Simulation summary

Formula	Space group	Case	Method	Remark	Surface formation energy [J/m²]
(001)-oriented Sr4CaO5 surface	I4/m	10.1 Å film	SCAN+rVV10	doubtful: it includes the strain energy of another functional's geometry	0.75
(010)-oriented PbSnS2 surface	C2/m	12.3 Å film	PBEsol	doubtful: the cells may differ in a second way, such as a distortion that only some of them made, so their differences needn't come from the stated change	0.33
(110)-oriented HfTiMoCu surface	P4mm	6.9 Å film	HSE06	doubtful: it includes the strain energy of another functional's geometry	2.13
Ag2MnCr2S6	C2/m	(010) surface, 5.1 Å film	PBEsol	-	0.65
(10-10)-oriented La3IrNi2Sn3 surface	P-62m	6.4 Å film	r2SCAN+rVV10	-	1.35
(100)-oriented CdZn4O5 surface	I-4	14.7 Å film	HSE06	-	1.48
(010)-oriented GeSiO4 surface	Cmmm	9.2 Å film	LDA	-	1.48
MgRuCoSi	F-43m	(110) surface, 6.2 Å film	vdW-DF-cx	doubtful: it includes the strain energy of another functional's geometry	2.11
(100)-oriented ScRhAu2 surface	I4/mmm	3.9 Å film	HSE12	doubtful: it includes the strain energy of another functional's geometry	1.50
(11-20)-oriented In3AlAs4 surface	P3m1	6.3 Å film	LDA	doubtful: it includes the strain energy of another functional's geometry	0.65
(100)-oriented BaAu2GaAl surface	I-4m2	6.7 Å film	PET-OMAD-S (machine-learned potential)	-	0.80
(010)-oriented PbSnSSe surface	P21/m	6.3 Å film	TPSS	doubtful: it includes the strain energy of another functional's geometry	0.36
(100)-oriented Fe4Pd5 surface	I4/mmm	8.0 Å film	r2SCAN	-	1.86
(010)-oriented PtGeTe surface	Pca21	12.6 Å film	r2SCAN-L	doubtful: it includes the strain energy of another functional's geometry	0.50
(11-20)-oriented CaMg5As4 surface	P-3m1	8.6 Å film	HISS	doubtful: it includes the strain energy of another functional's geometry	0.86
(10-10)-oriented Zr6Ga2Al surface	P-62m	19.5 Å film	HSE06	doubtful: it includes the strain energy of another functional's geometry	1.97
(0001)-oriented Ru2Co surface	P-3m1	18.9 Å film	r2SCAN	doubtful	2.53
(10-10)-oriented Y3Pd2Zn surface	P-3m1	8.5 Å film	HSE06	doubtful: it includes the strain energy of another functional's geometry	1.12
Nb2WSi2	P4/mbm	(100) surface, 13.1 Å film	MS-PBEl	doubtful: it includes the strain energy of another functional's geometry	2.45
(001)-oriented ZrGe3 surface	Cmcm	5.7 Å film	PET-OMat-S (machine-learned potential)	-	1.03
(010)-oriented Ca2CdSb2 surface	Pnma	9.2 Å film	HSE03	doubtful: it includes the strain energy of another functional's geometry	0.76
(101)-oriented CaIr2Zn4 surface	I4/mmm	4.1 Å film	r2SCAN	-	1.42
VNiGe	P21/m	(010) surface, 10.1 Å film	HSEsol+SOC	doubtful: it includes the strain energy of another functional's geometry	2.48
(11-20)-oriented MgSc4PdCu2 surface	R-3m	11.7 Å film	optPBE-vdW	doubtful: it includes the strain energy of another functional's geometry	1.23